Computed values

[HSE06] C54-TiSi2(010) contact on Si(001) with Ni_Ti at the interface, 1.35×10¹⁴ per cm² (remark: another sort of site lies lower; the contact is strongly strained; an idealized interface; the same calculation in r2SCAN failed its lab check): E(X_Ti, C54-TiSi2 layer 1) − E(X, main interface site) = 0.00 eV, total energy with the impurity replacing Si in the first atomic layer of Si minus that with it at the main interface site = -1.04 eV, ΔE(X_Ti, layer 2 of C54-TiSi2), referenced to the main interface site = 0.29 eV, −E_seg for a dopant on the Ti site in bulk C54-TiSi2, with E_seg = E(main interface site) − E(bulk) = 1.49 eV